First-principles data

As measured, bulk PdPS (Pbcn) has an optical gap of 1.38 eV (single crystal, 298 K, optical transmission). With r2SCAN+rVV10, we obtain for an isolated sheet of palladium phosphide sulfide (PdPS) [Pbcn, #60] (2-layer) a theoretical band gap of 1.24 eV. With HISS, we obtain for a (0001)-oriented As8IrPd3 surface [R-3, #148] (film 10.4 angstroms in thickness) a theoretical band gap of 0.00 eV. With PBE0, we obtain for Hf2MoO10W [Pm, #6] a theoretical band gap of 2.80 eV. Calculations on a (1 0 0)-oriented Au8Pd2Y surface [C2/m, #12] (film 21.6 angstroms in thickness) with r2SCAN+rVV10+SOC yield a theoretical band gap of 0.00 eV. Calculations on a (1 0 0)-oriented Na2NiO2Rb surface [I4/mmm, #139] (film 6.9 angstroms in thickness) with r²SCAN yield a theoretical band gap of 0.35 eV. With PBEsol+DMFT, we obtain for Bi3MnPRu [Pm, #6] (remark: not the ground state) a theoretical band gap of 0.00 eV. With HSE06, we obtain for AgCuS4SiZn [Pc, #7] a theoretical band gap of 2.60 eV. Calculations on a (0 1 0)-oriented AgFeY3 surface [P2_1/m, #11] (film 7.6 angstroms in thickness) with HSE06 yield a theoretical band gap of 0.00 eV.